When MoV5 [#65] is calculated with r²SCAN, the λ is 0.972 and the electron mean free path (EMFP) at room temperature is 2.353 nm.

We ran r²SCAN on ZrMoN [#31] (fixed TiMoN cell) and found that its λ is 0.467 and its electron mean free path (EMFP) at room temperature is 5.841 nm.

When TaWN2 [#36] is calculated with GGA-PBEsol, the λ is 0.800 and the electron mean free path (EMFP) at room temperature is 3.862 nm.

We ran r²SCAN on Cu2Ag [#63] (fixed Cu2In cell) and found that its λ is 0.267 and its electron mean free path (EMFP) at room temperature is 18.42 nm.

We ran r²SCAN on bcc molybdenum ([110] axis strained uniaxially by -0.5%) and found that its λ is 0.418 and its electron mean free path (EMFP) at room temperature is 13.33 nm. In experiments on unstrained Mo (bcc, Im-3m), the electron–phonon coupling constant is 0.41.

When Sc2TiN3 [#71] (fixed Sc2ZrN3 cell) is calculated with GGA-PBEsol, the λ is 0.529 and the electron mean free path (EMFP) at room temperature is 4.986 nm.

We ran r²SCAN on AgAlSn [#216] (remark: doubtful: two programs disagree under PBEsol) and found that its λ is 0.717.

We ran GGA-PBEsol on ZrTi3N4 [#47] and found that its λ is 0.724 and its electron mean free path (EMFP) at room temperature is 3.919 nm.

We ran GGA-PBEsol on TiZrZn2 [#225] (remark: doubtful: two programs disagree under PBEsol) and found that its λ is 0.071.

When Pt2GeSi [#31] is calculated with r²SCAN, the λ is 0.469 and the electron mean free path (EMFP) at room temperature is 7.352 nm.

When CaAlSi [#63] is calculated with r²SCAN, the λ is 0.414 and the electron mean free path (EMFP) at room temperature is 7.323 nm.

We ran r²SCAN on dizirconium carbide [#227] (fixed Ti2C cell) and found that its λ is 0.356 and its electron mean free path (EMFP) at room temperature is 6.301 nm.

We ran GGA-PBEsol on Mo3Zn [#223] and found that its λ is 0.629 and its electron mean free path (EMFP) at room temperature is 2.167 nm.

When HfTiCN [P2/m] is calculated with r²SCAN, the λ is 0.507 and the electron mean free path (EMFP) at room temperature is 6.486 nm.

We ran r²SCAN on SrZn2Y [Fm-3m] (remark: doubtful: two programs disagree under PBEsol) and found that its λ is 0.577.

When Sr2AuGe [Amm2] (on the lattice of Sr2IrGe) is calculated with r²SCAN, the λ is 0.514 and the electron mean free path (EMFP) at room temperature is 3.999 nm.

When Sc2ZnAl [Fm-3m] is calculated with r²SCAN, the λ is 0.204 and the electron mean free path (EMFP) at room temperature is 8.052 nm.

When Sc2Pd2Zn [#71] (fixed Sc2Ni2Zn cell) is calculated with r²SCAN, the λ is 0.397 and the electron mean free path (EMFP) at room temperature is 5.789 nm.

We ran r²SCAN on PtNiCuAl3 [#156] ([1-100] axis strained uniaxially by +1.2%) and found that its λ is 0.318 and its electron mean free path (EMFP) at room temperature is 16.30 nm.

We ran r²SCAN on Mg3Rh2Ir [#65] and found that its λ is 0.221 and its electron mean free path (EMFP) at room temperature is 14.63 nm.

When B31 nickel monosilicide ((001) in-plane biaxial strain of +3%) is calculated with r²SCAN, the λ is 0.233 and the electron mean free path (EMFP) at room temperature is 14.07 nm.

When BaAl2 [#227] is calculated with r²SCAN, the λ is 0.668 and the electron mean free path (EMFP) at room temperature is 5.081 nm.

We ran r²SCAN on TiMo3 [Cmcm] and found that its λ is 0.351 and its electron mean free path (EMFP) at room temperature is 9.555 nm.

When Sr2NiP [#38] (fixed Ca2NiP cell) is calculated with GGA-PBEsol, the λ is 0.383 and the electron mean free path (EMFP) at room temperature is 3.597 nm.

We ran r²SCAN on Ti2CGe MAX phase ((10-10) in-plane biaxial strain of +1.5%) and found that its λ is 0.392 and its electron mean free path (EMFP) at room temperature is 6.786 nm.

We ran r²SCAN on SrCa3Pt [#221] and found that its λ is 0.155 and its electron mean free path (EMFP) at room temperature is 16.48 nm.

When Ba2ZrNbO6 [#225] (external pressure of 2 GPa) is calculated with r²SCAN, the λ is 0.185 and the electron mean free path (EMFP) at room temperature is 14.45 nm.

We ran GGA-PBEsol on NbTiCN [P2/m] (on the lattice of VTiCN) and found that its λ is 0.735 and its electron mean free path (EMFP) at room temperature is 6.019 nm.

We ran GGA-PBEsol on TaRhCu2 [#119] (remark: doubtful) and found that its λ is 0.402.

When V2Al [#69] is calculated with GGA-PBEsol, the λ is 0.571 and the electron mean free path (EMFP) at room temperature is 4.159 nm.

We ran GGA-PBEsol on TiPtPd2 [#63] (fixed TiPtNi2 cell) and found that its λ is 0.124 and its electron mean free path (EMFP) at room temperature is 59.05 nm.

We ran GGA-PBEsol on copper dialuminide [#11] and found that its λ is 0.337 and its electron mean free path (EMFP) at room temperature is 15.16 nm.